{"formula": "the gas-phase dissociative electron attachment e⁻ + SiF(OH)3 → Si(OH)3⁻ + F", "xc": "CCSD(T)//ωB97X-D3(BJ)", "remark": "not checked against measurements", "minimum energy thermochemically required for the reaction at 0 K [eV]": 5.74}
{"formula": "gas-phase electron-impact dissociative ionization MoO2F + e⁻ → O⁺ + MoOF + 2e⁻", "xc": "ωB97M-V//ωB97X-D3(BJ)", "remark": "not checked against measurements", "minimum energy thermochemically required for the reaction at 0 K [eV]": 19.88}
{"formula": "the gas-phase dissociative ionization e⁻ + IrMe(CO) → IrMe + CO⁺ + 2 e⁻", "xc": "r2SCAN-D4//ωB97X-D3(BJ)", "remark": "not checked against measurements; includes a large, rough spin-orbit shift", "minimum energy thermochemically required for the reaction at 0 K [eV]": 16.45}
{"formula": "dissociative electron attachment to gas-phase WFCl3 yielding WFCl2⁻ + Cl", "xc": "ωB97M-V//ωB97X-D3(BJ)", "remark": "not checked against measurements; a ground state's spin is unsure", "minimum energy thermochemically required for the reaction at 0 K [eV]": 2.30}
{"formula": "the gas-phase dissociative electron attachment e⁻ + SiMe2(NEtMe) → SiMe(NEtMe) + CH3⁻", "xc": "r2SCAN-D4//ωB97X-D3(BJ)", "remark": "not checked against measurements", "minimum energy thermochemically required for the reaction at 0 K [eV]": 2.25}
{"formula": "gas-phase ion-pair formation e⁻ + SiCl(NMe2) → SiCl⁺ + NMe2⁻ + e⁻", "xc": "PBE0-D3(BJ)//ωB97X-D3(BJ)", "remark": "not checked against measurements", "minimum energy thermochemically required for the reaction at 0 K [eV]": 10.95}
{"formula": "dissociative electron capture by gaseous IF3 to give IF2 + F⁻", "xc": "r2SCAN-D4//ωB97X-D3(BJ)", "remark": "not checked against measurements", "minimum energy thermochemically required for the reaction at 0 K [eV]": -0.31}
{"formula": "gas-phase dissociative electron attachment e⁻ + Hnacnac → CH3NHC(CH2)CHC(CH3)NCH3 + H⁻", "case": "parent molecule: N,N'-dimethyl-2,4-pentanediimine (enamine)", "xc": "r2SCAN-D4//ωB97X-D3(BJ)", "remark": "not checked against measurements", "minimum energy thermochemically required for the reaction at 0 K [eV]": 2.83}
{"formula": "gas-phase EI fragmentation MoF5 + e⁻ → [MoF4]⁺ + F + 2e⁻", "xc": "ωB97M-V//ωB97X-D3(BJ)", "remark": "not checked against measurements", "minimum energy thermochemically required for the reaction at 0 K [eV]": 13.51}
{"formula": "dissociative electron capture by gaseous SiCl2(NH2) to give SiCl(NH2) + Cl⁻", "xc": "r2SCAN-D4//ωB97X-D3(BJ)", "remark": "not checked against measurements", "minimum energy thermochemically required for the reaction at 0 K [eV]": -0.57}
{"formula": "gas-phase dissociative electron attachment e⁻ + BMe2(NEt2) → BMe(NEt2) + CH3⁻", "xc": "PBE0-D3(BJ)//ωB97X-D3(BJ)", "remark": "not checked against measurements", "minimum energy thermochemically required for the reaction at 0 K [eV]": 4.30}
{"formula": "gas-phase EI fragmentation SnH2Cl2 + e⁻ → [SnHCl2]⁺ + H + 2e⁻", "xc": "B2GP-PLYP-D3(BJ)//ωB97X-D3(BJ)", "remark": "not checked against measurements", "minimum energy thermochemically required for the reaction at 0 K [eV]": 11.16}
{"formula": "gas-phase dissociative ionization e⁻ + GeH3(NEt2) → GeH3 + NEt2⁺ (rearranged) + 2 e⁻", "xc": "r2SCAN-D4//ωB97X-D3(BJ)", "remark": "not checked against measurements", "minimum energy thermochemically required for the reaction at 0 K [eV]": 7.91}
{"formula": "dissociative electron capture by gaseous TiOF to give TiF + O⁻", "xc": "ωB97M-V//ωB97X-D3(BJ)", "remark": "not checked against measurements; unsure, as CCSD(T) disagrees", "minimum energy thermochemically required for the reaction at 0 K [eV]": 5.23}
{"formula": "the gas-phase dissociative ionization e⁻ + SbH(NHMe)2 → Sb(NHMe)2 + H⁺ + 2 e⁻", "xc": "B2GP-PLYP-D3(BJ)//ωB97X-D3(BJ)", "remark": "not checked against measurements", "minimum energy thermochemically required for the reaction at 0 K [eV]": 16.24}
{"formula": "gas-phase dissociative ionization e⁻ + SiMe(CF3) → SiMe⁺ + CF3 + 2 e⁻", "xc": "CCSD(T)//ωB97X-D3(BJ)", "remark": "not checked against measurements", "minimum energy thermochemically required for the reaction at 0 K [eV]": 10.17}